Simulation summary

compound	case	method	remark	reaction energy per molecule (from the uncoated surface and the gas, negative if favourable) [eV]	work function of the uncoated surface [eV]
bare Cu(111)	ordered monolayer of the phosphonic acid C2H7O3P (R-PO(OH)2 → RPO3H* + ½ H2, R = ethyl), 4.55 molecules per nm², 1 per cell	BEEF-vdW on rev-vdW-DF2 geometries	not checked against measurements	-1.00	4.98